First-principles data

1. BaPdSe$_{3}$ [P6$_{3}$/mmc, No. 194]: r²SCAN density of states within about 0.2 eV of the Fermi level 0.202 states/eV per atom
2. Fe$_{4}$Si$_{4}$U [I4/m, No. 87], +2.4% (001) biaxial strain: HISS (remark: not the ground state) density of states within about 0.2 eV of the Fermi level 0.234 states/eV per atom, spin polarisation near the Fermi level -14.59 %, largest spin moment on one atom 2.515 μB
3. MoO$_{6}$Sr$_{2}$Ti [Fm$\bar{3}$m, No. 225]: r²SCAN density of states within about 0.2 eV of the Fermi level 0.332 states/eV per atom, shear modulus (Hill average) 105.8 GPa, Young's modulus (Hill average) 268.4 GPa, elastic constant C11 362.1 GPa, elastic constant C12 108.8 GPa, elastic constant C44 93.81 GPa
4. Au$_{4}$HfMg$_{3}$ [P4/mmm, No. 123]: HSE density of states within about 0.2 eV of the Fermi level 0.376 states/eV per atom, shear modulus (Hill average) 32.25 GPa, Young's modulus (Hill average) 86.53 GPa, elastic constant C11 101.7 GPa, elastic constant C12 82.69 GPa, elastic constant C13 82.50 GPa